First-principles data

* half-Heusler VCoSn (No. 216): r2SCAN average volume per atom 15.9 Å³ per atom
* LaBiZnFeO6 (No. 7): r²SCAN+U average volume per atom 13.6 Å³ per atom